Computed values

When Ag$_4$In$_2$SbSn (space group Pm) is calculated with DFT-r2SCAN, the mean Ag-site bond distance (CN = 9) is 2.976 Å.